Simulation summary

formula & case & method & calculated initial thin-slab band gap including surface states [eV] & calculated gap between the highest occupied and lowest unoccupied levels of the thin slab at the TS, including surface states [eV] & calculated E$_g$ (thin slab with surface states, after the step, any gaseous product desorbed) [eV] \\
\hline
α-cristobalite SiO2(101) with 4.9 Cl per nm² & etch step (*O)3SiCl + HCl(g) + H2O(g) → (*O)2SiCl2 + *OH + H2O(g) (HCl breaking the Si-O back bond, with H2O as the proton's relay), 1.63 nm² cell & r²SCAN+rVV10 & 6.80 & 5.72 & 6.62 \\